{"compound": "VW8", "space_group": "I4/mmm", "system": "(100) surface, 14.1 Å film", "method": "HISS", "remark": "doubtful: it includes the strain energy of another functional's geometry", "surface energy σ [J/m^2]": 4.90}
{"compound": "Co5FeZn2", "space_group": "I4/mmm", "method": "DFT-PBEsol", "electronic DOS in a window of about ±0.2 eV centered on the Fermi energy [states/eV per atom]": 0.799, "near-E_F spin polarization [%]": -52.65, "Hill-averaged shear modulus G_H [GPa]": 70.07, "Hill Young's modulus E_H [GPa]": 187.7, "elastic constant C11 [GPa]": 345.3, "elastic constant C12 [GPa]": 62.67}
{"compound": "Hf2S8TaZr", "space_group": "P2/m", "system": "substitutional Bi impurity at the Hf site (site 1 of 2), 1 in 4", "method": "HISS", "electronic DOS in a window of about ±0.4 eV centered on the Fermi energy [states/eV per atom]": 0.230}
{"compound": "Mg3ZnAl", "space_group": "C2/m", "system": "(110) surface, 12.5 Å film", "method": "HISS", "calculated bandgap [eV]": 0.00}
{"compound": "In3GaP3Sb", "space_group": "Amm2", "system": "(010) surface, 12.5 Å film", "method": "DFT-HSE06", "calculated bandgap [eV]": 0.74}
{"compound": "Fe5GeNi6", "space_group": "Immm", "method": "DFT-r2SCAN", "E_f [eV atom⁻¹]": -0.12}
{"compound": "Rb2IrClBr5", "space_group": "I4mm", "method": "DFT (LDA)", "remark": "doubtful: the smearing may have much effect on the result", "maximum local spin moment [μ_B]": 0.000}
{"compound": "Fe3N2(100) surface", "space_group": "Pnma", "system": "8.5 Å film", "method": "DFT-PBEsol", "remark": "doubtful", "surface energy σ [J/m^2]": 1.43}
{"compound": "BrCa2FeO3", "space_group": "P4/nmm", "system": "sheet, 2 layers", "method": "r2SCAN+D3(BJ)", "remark": "not the ground state", "electronic DOS in a window of about ±0.2 eV centered on the Fermi energy [states/eV per atom]": 0.085, "near-E_F spin polarization [%]": -24.71, "maximum local spin moment [μ_B]": 3.752}
{"compound": "AgAu(110) surface", "space_group": "Pmma", "system": "12.2 Å film", "method": "DFT-HSE06", "electronic DOS in a window of about ±0.2 eV centered on the Fermi energy [states/eV per atom]": 0.247}
{"compound": "Co5Rh4", "space_group": "I4/mmm", "system": "substitutional Fe impurity at the Co site (next to 8 Co and 4 Rh), 1 in 15", "method": "DFT-PBEsol", "electronic DOS in a window of about ±0.4 eV centered on the Fermi energy [states/eV per atom]": 1.467, "near-E_F spin polarization [%]": -12.07, "net spin magnetic moment per cell [μ_B]": 28.42, "maximum local spin moment [μ_B]": 2.499}
{"compound": "MgP4", "space_group": "P-1", "system": "substitutional As impurity at the P site (4-fold site), 1 in 24", "method": "DFT (LDA)", "remark": "doubtful: it includes the strain energy of another functional's geometry", "substitutional energy [eV]": 0.29}
{"compound": "CdIn2O4", "space_group": "I4_1/amd", "system": "substitutional Pt impurity at the Cd site, 1 in 4", "method": "r2SCAN+rVV10", "remark": "doubtful: the run may have ended in a false, metastable or unconverged electronic or spin state", "substitutional energy [eV]": 4.90}
{"compound": "MnPdNi4", "space_group": "P4mm", "method": "DFT-r2SCAN", "magnetic moment [μB per atom]": 1.18}
{"compound": "Cs2CaClI3", "space_group": "Immm", "system": "(010) surface, 15.1 Å film", "method": "DFT-PBEsol", "EA [eV]": 1.71}
{"compound": "AuHfPt2(110) surface", "space_group": "P4/mmm", "system": "12.2 Å film", "method": "r2SCAN+SOC", "work function Φ [eV]": 4.88}
{"compound": "C3MoTi2", "space_group": "Pnma", "system": "substitutional Ta impurity at the Ti site (site 1 of 2), 1 in 16", "method": "DFT-r2SCAN", "electronic DOS in a window of about ±0.4 eV centered on the Fermi energy [states/eV per atom]": 0.328}
{"compound": "Pd5Ti3", "space_group": "P4/mmm", "system": "substitutional vanadium impurity at the Pd site (next to 5 Pd and 5 Ti), 1 in 20", "method": "DFT-PBEsol", "electronic DOS in a window of about ±0.4 eV centered on the Fermi energy [states/eV per atom]": 0.796, "near-E_F spin polarization [%]": 5.02, "net spin magnetic moment per cell [μ_B]": 3.89, "maximum local spin moment [μ_B]": 2.013}
{"compound": "As4La2MgPd3", "space_group": "P-4m2", "system": "neutral Pd vacancy (4-fold site), 40-atom cell", "method": "optB88-vdW", "electronic DOS in a window of about ±0.4 eV centered on the Fermi energy [states/eV per atom]": 0.346}
{"compound": "stannite Cu2FeS4Sn", "system": "substitutional Zn impurity at the Cu site, 1 in 8", "method": "DFT-PBEsol", "remark": "not the ground state", "substitutional energy [eV]": -0.41}
{"compound": "C3HfTa2V", "space_group": "R3m", "method": "DFT-HSE06", "electronic DOS in a window of about ±0.4 eV centered on the Fermi energy [states/eV per atom]": 0.421}
{"compound": "CuS2", "space_group": "R-3m", "system": "neutral S antisite on the Cu site, 24-atom cell, Cu-rich", "method": "DFT-PBEsol", "defect formation enthalpy ΔH_f [eV]": 2.51}
{"compound": "GaNZr3(110) surface", "space_group": "Cmcm", "system": "6.4 Å film", "method": "DFT (LDA)", "work function Φ [eV]": 3.63}
{"compound": "IrZn15", "space_group": "P-6m2", "system": "substitutional Ag impurity at the Zn site (site 1 of 5), 1 in 45", "method": "SOGGA11", "remark": "doubtful: it includes the strain energy of another functional's geometry", "substitutional energy [eV]": -0.19}